crystal & space group & case & functional & remark & top optical phonon [cm⁻¹] & measured \\
\hline
Mn6CuAlC2 & P4/mmm & - & PET-OMat-S (machine-learned potential) & without LO-TO splitting & 718 & - \\
orthorhombic Al$_{2}$InN$_{3}$ & Cmc2$_{1}$ & +3% biaxial strain in the (001) plane, other dimensions held & DFT-PBE & without LO-TO splitting & 643 & - \\
hcp Sn & P63/mmc & at 3 GPa & DFT-PBE & without LO-TO splitting & 116 & Sn (β-Sn, I41/amd) at ambient pressure: highest zone-centre phonon = 132.5 cm⁻¹ (Γ5 mode, neutron scattering) \\
rhombohedral CSi$_{3}$ & R3m & - & PET-OMAD-S (machine-learned potential) & without LO-TO splitting & 723 & - \\
CoPt2Al & R3m & - & EAM (force field) & without LO-TO splitting & 291 & - \\
ScInN2 & R-3m & -2.4% biaxial strain in the (0001) plane & PET-OMat-S (machine-learned potential) & without LO-TO splitting & 578 & - \\
trigonal Cd$_{3}$Hg$_{3}$Se$_{2}$Te$_{4}$ & P3m1 & - & Stillinger-Weber (force field) & without LO-TO splitting & 236 & - \\
δ′-NbN & - & - & PET-MAD-S 1.6 (machine-learned potential) & without LO-TO splitting & 663 & - \\
half-Heusler MgCuBi & F$\bar{4}$3m & - & DFT-PBE & doubtful; without LO-TO splitting & 201 & - \\
Ta3Al3C5 & P63/mmc & - & SevenNet-l3i5 (machine-learned potential) & without LO-TO splitting & 864 & - \\
tetragonal ordered InP$_{0.5}$As$_{0.5}$ & P$\bar{4}$m2 & +1% uniaxial strain along [001] & DFT-PBEsol & without LO-TO splitting & 294 & - \\
tetragonal ordered TiPtSi$_{0.5}$Ge$_{0.5}$ & P$\bar{4}$m2 & -2.4% uniaxial strain along [100] & DFT-PBEsol & without LO-TO splitting & 336 & - \\